{"compound": "CsHO", "space_group": "Pnma, No. 62", "system": "(100)-oriented surface, 8.8 Å slab", "method": "r2SCAN+rVV10", "EA [eV]": 0.50}
{"compound": "Al2BP2As", "space_group": "P3m1", "system": "(11-20) surface, 7.4 Å film", "method": "PBEsol+D3(BJ)", "EA [eV]": 4.35}